First-principles data

Mg-doped wurtzite ZnO (50% of cations replaced), dopants in full columns along [0001], stress-free, Zn24Mg24O48 cell, single domain by HSE06 hybrid DFT (remark: the same calculation in r2SCAN+rVV10 missed its lab check) -> piezoelectric coefficient d33 13.8 pm/V, piezoelectric coefficient d31 -6.1 pm/V, piezoelectric coefficient d15 -8.5 pm/V, d33,f (clamped film, along c) 7.40 pm/V
w-Al0.83Sc0.17N:Y with Y at 16.7% of cation sites, stress-free, one quasi-random Al32Sc8Y8N48 cell, single domain by r2SCAN meta-GGA (remark: the same calculation in r2SCAN+rVV10 missed its lab check) -> piezoelectric coefficient d33 17.0 pm/V, piezoelectric coefficient d31 -6.7 pm/V, piezoelectric coefficient d15 -3.7 pm/V, d33,f (clamped film, along c) 9.64 pm/V
polar orthorhombic Hf0.5Zr0.5O2 with both Sn substitution (6.25% of cation sites) and uncompensated O-site vacancies (1.56% of O sites), stress-free, one quasi-random Hf15Zr15Sn2O63 cell, single domain, axis 1 the long one and 3 along the polarization as counted from fluorite by r2SCAN+rVV10 (remark: not checked against measurements) -> piezoelectric coefficient d33 -2.1 pm/V, piezoelectric coefficient d31 -4.0 pm/V, piezoelectric coefficient d32 -2.7 pm/V, piezoelectric coefficient d15 -3.7 pm/V, piezoelectric coefficient d24 7.2 pm/V, d33,f (clamped film, along c) -4.04 pm/V
cation-codoped polar orthorhombic ZrO2 containing Sr (3.12% of cation sites) and Mo (3.12% of cation sites), stress-free, one quasi-random Zr30SrMoO64 cell, single domain, axis 1 the long one and 3 along the polarization as counted from fluorite by r2SCAN meta-GGA (remark: not checked against measurements) -> piezoelectric coefficient d33 -3.4 pm/V, piezoelectric coefficient d31 -14.0 pm/V, piezoelectric coefficient d32 -3.3 pm/V, piezoelectric coefficient d15 -7.7 pm/V, piezoelectric coefficient d24 9.3 pm/V, d33,f (clamped film, along c) -6.82 pm/V
wurtzite AlN with germanium substituted on 12.5% of cation sites and a compensating cation-vacancy concentration of 4.17% of cation sites, stress-free, one quasi-random Al40Ge6N48 cell, single domain by r2SCAN meta-GGA (remark: the same calculation in r2SCAN+rVV10 missed its lab check) -> piezoelectric coefficient d33 5.0 pm/V, piezoelectric coefficient d31 -2.0 pm/V, piezoelectric coefficient d15 -2.8 pm/V, d33,f (clamped film, along c) 3.96 pm/V
Zn and Si co-doped wurtzite Al0.75Sc0.25N (2.08% and 2.08% of cation sites, respectively), stress-free, one quasi-random Al34Sc12SiZnN48 cell, single domain by DFT-LDA (remark: the same calculation in r2SCAN+rVV10 missed its lab check) -> piezoelectric coefficient d33 17.4 pm/V, piezoelectric coefficient d31 -6.5 pm/V, piezoelectric coefficient d15 -3.1 pm/V, d33,f (clamped film, along c) 9.96 pm/V
wurtzite AlN with Ga on 16.7% of the cation sites and Gd on 16.7% of the cation sites, stress-free, one quasi-random Al32Ga8Gd8N48 cell, single domain by DFT-LDA (remark: the same calculation in r2SCAN+rVV10 missed its lab check) -> piezoelectric coefficient d33 8.6 pm/V, piezoelectric coefficient d31 -3.8 pm/V, piezoelectric coefficient d15 -5.1 pm/V, d33,f (clamped film, along c) 5.58 pm/V
Mg and Sn co-doped wurtzite AlN (8.33% and 8.33% of cation sites, respectively), stress-free, one quasi-random Al40Mg4Sn4N48 cell, single domain by r2SCAN+rVV10 (remark: this method missed its lab check) -> piezoelectric coefficient d33 6.6 pm/V, piezoelectric coefficient d31 -2.7 pm/V, piezoelectric coefficient d15 -3.3 pm/V, d33,f (clamped film, along c) 4.87 pm/V
wurtzite Al0.67Sc0.33N with Ca on 6.25% of the cation sites and compensating vacancies on 2.08% of the N sites, stress-free, one quasi-random Al29Sc16Ca3N47 cell, single domain by r2SCAN+rVV10 (remark: this method missed its lab check) -> piezoelectric coefficient d33 22.7 pm/V, piezoelectric coefficient d31 -8.5 pm/V, piezoelectric coefficient d15 -3.5 pm/V, d33,f (clamped film, along c) 12.32 pm/V
wurtzite Al0.67Sc0.33N with In on 16.7% of the cation sites, stress-free, one quasi-random Al24Sc16In8N48 cell, single domain by HSE06 hybrid DFT (remark: the same calculation in r2SCAN+rVV10 missed its lab check) -> piezoelectric coefficient d33 19.3 pm/V, piezoelectric coefficient d31 -7.2 pm/V, piezoelectric coefficient d15 -2.9 pm/V, d33,f (clamped film, along c) 10.59 pm/V
wurtzite-type ZnO containing 2.08 at.% substitutional selenium on an anion basis, stress-free, Zn48O47Se cell, single domain by r2SCAN+rVV10 (remark: this method missed its lab check) -> piezoelectric coefficient d33 12.5 pm/V, piezoelectric coefficient d31 -6.2 pm/V, piezoelectric coefficient d15 -14.3 pm/V, d33,f (clamped film, along c) 6.01 pm/V
cation-codoped polar orthorhombic Hf0.5Zr0.5O2 containing Ge (3.12% of cation sites) and Ti (3.12% of cation sites), stress-free, one quasi-random Hf15Zr15GeTiO64 cell, single domain, axis 1 the long one and 3 along the polarization as counted from fluorite by DFT (PBEsol) (remark: not checked against measurements) -> piezoelectric coefficient d33 -2.4 pm/V, piezoelectric coefficient d31 -6.2 pm/V, piezoelectric coefficient d32 -2.5 pm/V, piezoelectric coefficient d15 -6.3 pm/V, piezoelectric coefficient d24 10.4 pm/V, d33,f (clamped film, along c) -4.76 pm/V